Simulation summary

formula & space group & method & shear modulus μ [GPa] & Young's modulus E [GPa] & Poisson's coefficient ν & D_calc [g/cm³] & incompressibility K [GPa] & universal anisotropy factor A_U \\
\hline
Au3 Ba1 In4 & P4/mmm, #123 & r²SCAN & 23.4 & 62.8 & 0.34 & 9.77 & 65.2 & 0.23 \\